We ran r2SCAN+rVV10 on Ta(NMe2)5 adsorbed on 4H-SiC(0001), with one H on each top Si atom (intact molecule, surface coverage 1.02 nm^-2) and found that its minimum non-bonding H···H separation, adsorbate to surface is 2.33 Å, its largest change in d(Ta–N) from the free to the adsorbed molecule is 0.010 Å and its largest change in d(C–H) from the free to the adsorbed molecule is 0.010 Å.

We ran r2SCAN+rVV10 on HBr on H-terminated Si(110), all top-layer Si dangling bonds capped by H (intact molecule, surface coverage 0.80 nm^-2) and found that its minimum non-bonding H···H separation, adsorbate to surface is 1.86 Å and its largest change in d(Br–H) from the free to the adsorbed molecule is 0.010 Å.

When Si(nPr)(OMe)3 adsorbed on TiN(111), with a full layer of NH in the places of the next N (intact molecule, surface coverage 0.68 nm^-2) is calculated with r2SCAN+rVV10 (remark: an idealized termination), the minimum non-bonding H···H separation, adsorbate to surface is 1.99 Å.

We ran r2SCAN+rVV10 on Mo(NMe2)4 adsorbed on amorphous SiO2 with 4.1 Si-CH3 per nm² (coverage 0.69 per nm², intact) (remark: one small patch, and a learned potential made the glass) and found that its minimum non-bonding H···H separation, adsorbate to surface is 2.20 Å.